{"formula": "elementary step BCl2* + * → BCl* + Cl* on Rh(211)", "xc": "harmonic transition-state theory on r2SCAN+rVV10//rev-vdW-DF2", "remark": "the same calculation in rev-vdW-DF2 missed its lab check on barriers; the slab's lower magnetic state isn't used", "log10 of the rate constant of the forward reaction in s⁻¹ at 200 °C": 12.6, "log10 of the rate constant of the forward reaction in s⁻¹ at 300 °C": 12.6, "log10 of the rate constant of the forward reaction in s⁻¹ at 400 °C": 12.6, "lg(k_rev/s⁻¹) at 300 °C, site-normalised, unit coverages": 0.5}
{"formula": "silicon", "case": "Au_Si–Te_Si complex, M_tot = 1 μ_B at q = 0, M_tot = 0 μ_B at q = -1", "xc": "HISS", "remark": "from an extrapolated curve; such barriers missed their lab check, and real ones can be far lower", "classical barrier for hole capture at charge state -1 (configuration-coordinate diagram) [eV]": 1.38}
{"formula": "bixbyite In2O3", "sg": "Ia-3", "case": "vacancy of In next to a vacancy of O, charge 0, spin 1/2, on the In site with 6 O at a mean 2.19 Å, about C1 symmetry, nucleus: In with 6 O at 2.13 to 2.24 Å, 4.74 Å from the atom with the most spin", "xc": "HSE06", "remark": "this charge is never the stable one; the isotropic part lacks core polarization", "¹¹⁵In isotropic hyperfine constant [MHz]": -25.0, "¹¹⁵In dipolar hyperfine coupling T (A∥ = A_iso + 2T) [MHz]": 1.61}
{"formula": "amorphous phase of InGaZnO4 (3 K/ps quench)", "case": "O atom (bonded to 2 In, 1 Ga and 1 Zn; 3.86 Å from the defect) at an O vacancy (charge 0; the missing O was bonded to 3 In and 1 Zn; nearest metals Zn at 1.7 Å, In at 1.8 Å, In at 2.6 Å, In at 3.1 Å and In at 3.3 Å)", "xc": "HSE06 on r2SCAN geometries", "remark": "such values missed their lab check; a learned potential made the glass", "electric quadrupole coupling constant C_Q of the O-17 nucleus [MHz]": 4.55}
{"formula": "the gas-phase reaction Si(vinyl)4 → Si(vinyl)3 + vinyl", "xc": "a collision-limit estimate on PBE0-D3(BJ)", "remark": "not checked against measurements", "log10 of an upper bound on the high-pressure rate constant in s⁻¹ at 200 °C": -22.0, "log10 of an upper bound on the high-pressure rate constant in s⁻¹ at 300 °C": -14.8, "log10 of an upper bound on the high-pressure rate constant in s⁻¹ at 400 °C": -9.7}
{"formula": "La3Ni4Ga2", "sg": "No. 12", "case": "r2SCAN-relaxed structure, b < c < a", "xc": "PBEsol", "ρ·λ (constant-MFP model, with ρ taken as 3/Tr σ) [×10⁻¹⁶ Ω m²]": 17.5}
{"formula": "F-doped SnO2 (P42/mnm, 2.08% of O sites substituted, 1.1×10²¹ cm⁻³)", "case": "neutral dopants in a periodic supercell, undoped r2SCAN lattice parameters, without SOC", "xc": "HSE06 on r2SCAN geometries", "remark": "not checked against measurements", "E_F − E_C (rigid-band approximation, undoped host at the same electron concentration) [eV]": 1.317, "rigid-band DOS at E_F of the host at the same n-type carrier concentration [per eV per cm³]": 1.7e+21}
{"formula": "H-terminated InN(0001)", "case": "reaction GaH(g) + H* → GaH2* (insertion in a surface bond) at a surface In atom, 0.75 ML H coverage, 1.30 nm² surface cell", "xc": "r2SCAN+rVV10", "remark": "not checked against measurements", "activation barrier from the adsorbed state [eV]": 0.97, "TS energy vs. separated reactants [eV]": -1.67, "reverse barrier [eV]": 0.03, "overall activation energy, largest rise from any state to a later one [eV]": 0.97}
{"formula": "alpha-quartz SiO2", "sg": "P3221", "case": "Zr on Si's site next to interstitial O, charge +2, spin 1, about C1 symmetry, nucleus: Zr with 5 O at 1.89 to 2.36 Å, part of the defect, 3.45 Å from the atom with the most spin", "xc": "HSE06", "remark": "the sign means little, as η is near 1", "⁹¹Zr quadrupole coupling constant C_Q [MHz]": 31.1, "asymmetry parameter of the electric-field-gradient (EFG) tensor": 0.97}
{"formula": "ion-pair production in the gas phase (e + PFBr2 → PFBr⁺ + Br⁻ + e)", "xc": "r2SCAN-D4//ωB97X-D3(BJ)", "remark": "not checked against measurements", "0 K thermochemical threshold energy [eV]": 8.17}
{"formula": "the gas-phase reaction WOF4 → WOF3 + F", "xc": "ωB97M(2)//PBE0-D3(BJ)", "DH_298 (bond dissociation enthalpy) [kJ/mol]": 537.4}
{"formula": "bare Pt(111) surface", "case": "reaction Mo(NtBu)2(NMe2)2 → Mo(NtBu)2(NMe2)* + NMe2* (Mo(NtBu)2(NMe2)2 = bis(tert-butylimido)bis(dimethylamido)molybdenum), 1.07 nm² surface unit cell, gas-phase pressure of 10 Pa", "xc": "transition-state theory on rev-vdW-DF2//r2SCAN+rVV10", "remark": "this method missed its lab check on sticking probabilities; its electronic state is in doubt; the saddle may be that of another motion", "log10(k/s⁻¹) from the adsorbed state at 250 °C": 9.8}
{"formula": "monoclinic HfO2", "sg": "No. 14", "case": "Tc substituting for Hf, net spin 0 μB at charge -3 and 1 μB at charge -4, in a metastable form at charge -3", "xc": "r2SCAN", "remark": "one charge is never the lowest (negative U); a lower electronic state was found; such barriers missed their lab check, and real ones can be far lower", "classical barrier to electron trapping by the defect in charge state -3, from configuration-coordinate curves [eV]": 0.06, "Marcus barrier height for electron trapping at the defect with charge -3 [eV]": 0.07}
{"formula": "Sb:Hf0.5Zr0.5O2 in the non-polar Pbcn phase, with Sb on 12.5% of cation sites and compensating V_O on 3.12% of O sites", "case": "0 GPa, Hf14Zr14Sb4O62 quasirandom supercell, single configuration", "xc": "HSE06 on r2SCAN+rVV10 geometries", "remark": "not checked against measurements", "calculated bandgap energy (counting any defect levels) [eV]": 3.3}
{"formula": "aqueous conversion of [ZrF(H2O)7]³⁺ (dodecahedral, singlet) to [ZrF(H2O)6]³⁺ (capped octahedral, singlet)", "case": "mass-balanced with liquid-phase water", "xc": "LC-ωPBE-D3(BJ)/SMD//B3LYP-D4 with no outer waters", "remark": "not checked against measurements", "standard-state Gibbs free energy change (25 °C) [kJ/mol]": 3.6}
{"formula": "an O vacancy near the interface of amorphous Al2O3 on amorphous In3GaZn2O8", "case": "1.4 Å into the amorphous Al2O3 from interface 2, at a site bonded to 3 Al, Fermi level at the VBM of amorphous In3GaZn2O8, against O2 molecules", "xc": "HSE06", "remark": "one site in one model; a nearby site is lower; a lower state of another sort isn't counted; includes a wider rearrangement of the stack; a lower structure may be missing; not checked against measurements", "ΔE_f, charge state +2 [eV]": 0.20}
{"formula": "polar Pca2₁ HfO2 containing Sc on 12.5% of cation sites together with compensating O-site vacancies on 3.12% of O sites", "case": "unstressed, one Hf28Sc4O62 special quasi-random structure, single-domain, long axis labelled 1, positive 3 along the polarization relative to the fluorite parent phase", "xc": "r2SCAN", "remark": "not checked against measurements", "elastic constant C11 [GPa]": 365, "elastic constant C22 [GPa]": 396, "elastic constant C33 [GPa]": 396, "elastic constant C23 [GPa]": 129, "elastic constant C13 [GPa]": 108, "elastic constant C12 [GPa]": 141}
{"formula": "Sc3MgRu2", "sg": "No. 123", "case": "geometry optimized at the r²SCAN level", "xc": "HSE06", "(ρ₀λ)_a, constant mean free path [×10⁻¹⁶ Ω m²]": 13.0, "ρ₀λ product along c (constant mean free path approximation) [×10⁻¹⁶ Ω m²]": 11.5, "ρ·λ (constant-MFP model, with ρ taken as 3/Tr σ) [×10⁻¹⁶ Ω m²]": 12.4}
{"formula": "the gas-phase ligand exchange NiCp2 + AlCl3 → NiCpCl + AlCpCl2", "xc": "ωB97X-D3(BJ)", "298 K reaction entropy at 1 bar [J/(mol K)]": 29.9, "zero-point vibrational energy contribution to the heat of reaction [kJ/mol]": 2.0}
{"formula": "YAG (Y3Al5O12)", "sg": "Ia-3d", "case": "Sb on Al's site, on the 16a site with 6 O neighbours at a mean 1.92 Å", "xc": "DD-RSH-CAM", "remark": "a further charge may be stable", "most positive stable charge state [e]": 2, "lowest stable defect charge state [e]": 0.00}
{"formula": "C2H5 adsorbed on the Al-terminated Al3Ta(110) surface", "xc": "rev-vdW-DF2", "remark": "this method missed its lab check", "formation energy ΔE_f with respect to gaseous CH4 and H2 [eV]": 1.00}
{"formula": "gas-phase dissociative electron attachment e⁻ + Co(C2Me2)(CO)(NO) → Co(C2Me2)(CO)⁻ + NO", "case": "C2Me2: 2-butyne", "xc": "ωB97M-V//ωB97X-D3(BJ)", "remark": "not checked against measurements; spin-contaminated; a ground state's spin is unsure", "0 K thermochemical threshold energy [eV]": 1.21}
{"formula": "Y-substituted wurtzite AlN (16.7% cation-site substitution)", "case": "(0001) film with ε_xx = ε_yy = +3% in the film plane, one Al40Y8N48 SQS supercell, all dipoles reversed together via the layered hexagonal structure", "xc": "PBEsol", "remark": "not checked against measurements", "polarization switching barrier [meV per formula unit]": 181.8, "ΔE between final and initial polarization states, E_final − E_initial, with dopants kept on their original sites [meV per formula unit]": 1.9}
{"formula": "Σ3 (441)/(225)[1-10] ATGB in CsCl-type IrAl", "xc": "r2SCAN", "minimum Al-Al internuclear distance [Å]": 2.38, "nearest-neighbour Al–Ir spacing (minimum) [Å]": 2.39, "minimum Ir-Ir internuclear distance [Å]": 2.83}